Formula & Case & Method & Remark & Mass-weighted displacement ΔQ between the charge states (+1/0) [amu^½ Å] & Largest displacement of an atom between the charge states (+1/0) [Å] \\
\hline
baddeleyite-type HfO₂ & vacancy-H pair (V_O–Hᵢ), on O bonded to 3 Hf at 2.08 Å on average, magnetization 0 μB per cell at charge +1 and 1 μB per cell at charge 0 & HISS & one charge is never the lowest (negative U) & 2.37 & 0.13 \\